Calculations on 4H-GaAs in P6₃mc, No. 186 with LDA yield a magnetization M of 0.00 Bohr magnetons per atom.